{"formula": "amorphous In-Zn mixed oxide with a molar In-to-Zn ratio of 5:1", "case": "In atom (bonded to 5 O at 2.09 to 2.16 Å) (the higher in coupling of 2 such), non-defective cell, melt-quench realization 4", "xc": "LAK on r2SCAN geometries", "remark": "such values missed their lab check, which had only other elements; a learned potential made the glass", "¹¹⁵In quadrupolar coupling constant C_Q [MHz]": 217}
{"formula": "amorphous oxide with a metal composition of In:Ga:Zn = 5:1:6", "case": "In atom (bonded to 6 O at 2.14 to 2.35 Å), non-defective cell, melt-quench realization 6", "xc": "r2SCAN with semicore states", "remark": "such values missed their lab check, which had only other elements; a learned potential made the glass", "¹¹⁵In quadrupolar coupling constant C_Q [MHz]": -90}
{"formula": "amorphous In-Ga mixed oxide with a molar In-to-Ga ratio of 3:1", "case": "In atom (bonded to 5 O at 2.06 to 2.25 Å), non-defective cell, melt-quench realization 6", "xc": "LAK on r2SCAN geometries", "remark": "such values missed their lab check, which had only other elements; a learned potential made the glass", "¹¹⁵In quadrupolar coupling constant C_Q [MHz]": 226}
{"formula": "amorphous In-Zn mixed oxide with a molar In-to-Zn ratio of 2:1", "case": "In atom (bonded to 5 O; 3.87 Å from the defect) at an O vacancy (charge +2; the missing O was bonded to 4 In; nearest metals In at 2.1 Å, In at 2.3 Å, In at 2.5 Å, In at 2.6 Å and In at 3.3 Å)", "xc": "LAK on r2SCAN geometries", "remark": "such values missed their lab check, which had only other elements; a learned potential made the glass", "¹¹⁵In quadrupolar coupling constant C_Q [MHz]": -187}
{"formula": "amorphous In-Ga mixed oxide with a molar In-to-Ga ratio of 1:1", "case": "In atom (bonded to 5 O and 1 H; to 6 O without the defect; 2.28 Å from the defect) at an O vacancy holding one H (charge +1; as H on metal; the missing O was bonded to 2 In and 1 Ga; nearest metals Ga at 1.7 Å, In at 2.2 Å, In at 2.3 Å, In at 3.6 Å and In at 3.7 Å)", "xc": "r²SCAN", "remark": "such values missed their lab check, which had only other elements; a learned potential made the glass", "¹¹⁵In quadrupolar coupling constant C_Q [MHz]": -276, "EFG asymmetry parameter η": 0.72}
{"formula": "amorphous In-Ga oxide (In:Ga = 1:2)", "case": "In atom (bonded to 5 O; 2.94 Å from the defect) at an O vacancy (charge +2; the missing O was bonded to 2 In and 1 Ga; nearest metals In at 2.1 Å, Ga at 2.2 Å, In at 2.5 Å, In at 2.9 Å and In at 3.1 Å)", "xc": "r²SCAN", "remark": "such values missed their lab check, which had only other elements; a learned potential made the glass; includes a lasting rearrangement of the glass", "¹¹⁵In quadrupolar coupling constant C_Q [MHz]": 141, "EFG asymmetry parameter η": 0.62}
{"formula": "amorphous In-Ga-Zn oxide (In:Ga:Zn = 3:2:1)", "case": "In atom (with a share of the trapped electrons; neighbours O at 2.25, 2.30, 2.31, 2.34 and 2.44 Å; nearest metal In at 3.09 Å; 3.0 Å from the defect) at interstitial H (charge -1; as a hydroxyl; nearest metals Ga at 2.5 Å, In at 2.7 Å, In at 2.9 Å, In at 2.9 Å and In at 3.0 Å)", "xc": "LAK on r2SCAN geometries", "remark": "such values missed their lab check, which had only other elements; a learned potential made the glass; it may ionize in a larger cell; metals trap two of the electrons, and in HSE06 such forms are almost never as stable as charge +1; includes a lasting rearrangement of the glass", "¹¹⁵In quadrupolar coupling constant C_Q [MHz]": -210, "EFG asymmetry parameter η": 0.73}
{"formula": "amorphous In-Zn mixed oxide with a molar In-to-Zn ratio of 1:3", "case": "In atom (bonded to 6 O; to 5 O without the defect; 3.40 Å from the defect) at an O vacancy (charge +2; the missing O was bonded to 4 Zn; nearest metals Zn at 1.5 Å, Zn at 1.9 Å, Zn at 2.8 Å, Zn at 2.9 Å and Zn at 3.0 Å)", "xc": "LAK on r2SCAN geometries", "remark": "such values missed their lab check, which had only other elements; a learned potential made the glass; includes a lasting rearrangement of the glass", "¹¹⁵In quadrupolar coupling constant C_Q [MHz]": -218}
{"formula": "amorphous oxide with a metal composition of In:Ga:Zn = 4:1:1", "case": "In atom (bonded to 6 O at 2.13 to 2.35 Å), non-defective cell, melt-quench realization 7", "xc": "LAK on r2SCAN geometries", "remark": "such values missed their lab check, which had only other elements; a learned potential made the glass", "¹¹⁵In quadrupolar coupling constant C_Q [MHz]": -121}
{"formula": "a-In2O3", "case": "In atom (bonded to 6 O; to 5 O without the defect; 2.52 Å from the defect) at interstitial H (charge -1; as a hydroxyl; nearest metals In at 2.5 Å, In at 2.7 Å, In at 2.9 Å, In at 2.9 Å and In at 3.1 Å)", "xc": "r²SCAN", "remark": "such values missed their lab check, which had only other elements; a learned potential made the glass; the structure isn't a minimum in HSE06; it may ionize in a larger cell; metals trap two of the electrons, and in HSE06 such forms are almost never as stable as charge +1", "¹¹⁵In quadrupolar coupling constant C_Q [MHz]": -136, "EFG asymmetry parameter η": 0.63}
{"formula": "amorphous oxide with a metal composition of In:Ga:Zn = 1:4:1", "case": "In atom (bonded to 5 O; to 6 O without the defect; 2.60 Å from the defect) at an O vacancy (charge +2; the missing O was bonded to 1 In and 2 Ga; nearest metals Ga at 2.6 Å, In at 2.6 Å, Ga at 2.8 Å, Ga at 3.0 Å and Ga at 3.2 Å)", "xc": "r²SCAN", "remark": "such values missed their lab check, which had only other elements; a learned potential made the glass; the sign means little, as η is near 1", "¹¹⁵In quadrupolar coupling constant C_Q [MHz]": 250, "EFG asymmetry parameter η": 0.99}
{"formula": "amorphous In-Zn mixed oxide with a molar In-to-Zn ratio of 1:2", "case": "In atom (bonded to 5 O and 1 H; to 5 O without the defect; 1.82 Å from the defect) at interstitial H (charge -1; as H on metal; nearest metals Zn at 1.6 Å, In at 1.8 Å, Zn at 2.4 Å, Zn at 2.9 Å and Zn at 3.1 Å)", "xc": "r²SCAN", "remark": "such values missed their lab check, which had only other elements; a learned potential made the glass; usually not the lowest form at this charge", "¹¹⁵In quadrupolar coupling constant C_Q [MHz]": -278, "EFG asymmetry parameter η": 0.80}
{"formula": "amorphous oxide with a metal composition of In:Ga:Zn = 3:1:1", "case": "In atom (bonded to 5 O; 2.98 Å from the defect) at interstitial H (charge -1; as a hydroxyl; nearest metals In at 2.4 Å, In at 2.7 Å, In at 2.7 Å, In at 3.0 Å and Ga at 3.2 Å)", "xc": "LAK on r2SCAN geometries", "remark": "such values missed their lab check, which had only other elements; a learned potential made the glass; the structure isn't a minimum in HSE06; it may ionize in a larger cell; metals trap two of the electrons, and in HSE06 such forms are almost never as stable as charge +1", "¹¹⁵In quadrupolar coupling constant C_Q [MHz]": 210}
{"formula": "amorphous In-Ga-Zn oxide (In:Ga:Zn = 5:1:3)", "case": "In atom (bonded to 5 O at 2.09 to 2.18 Å), defect-free, quenched sample 5", "xc": "LAK on r2SCAN geometries", "remark": "such values missed their lab check, which had only other elements; a learned potential made the glass", "¹¹⁵In quadrupolar coupling constant C_Q [MHz]": 240}
{"formula": "amorphous oxide with a metal composition of In:Ga:Zn = 2:3:1", "case": "In atom (bonded to 6 O; 2.69 Å from the defect) at interstitial H (charge -1; as a hydroxyl; nearest metals Ga at 2.3 Å, In at 2.7 Å, In at 2.8 Å, In at 3.1 Å and Ga at 3.2 Å)", "xc": "HSE06 on r2SCAN geometries", "remark": "such values missed their lab check, which had only other elements; a learned potential made the glass; it may ionize in a larger cell; metals trap two of the electrons, and in HSE06 such forms are almost never as stable as charge +1", "¹¹⁵In quadrupolar coupling constant C_Q [MHz]": -195}
{"formula": "amorphous oxide with a metal composition of In:Ga:Zn = 3:1:2", "case": "In atom (bonded to 6 O; 3.87 Å from the defect) at an O vacancy holding one H (charge -1; as H on metal; the missing O was bonded to 1 In and 2 Zn; nearest metals Zn at 1.8 Å, In at 1.9 Å, Zn at 1.9 Å, In at 3.1 Å and Ga at 3.5 Å)", "xc": "HSE06 on r2SCAN geometries", "remark": "such values missed their lab check, which had only other elements; a learned potential made the glass; it may ionize in a larger cell; metals trap two of the electrons, and in HSE06 such forms are almost never as stable as charge +1", "¹¹⁵In quadrupolar coupling constant C_Q [MHz]": -114}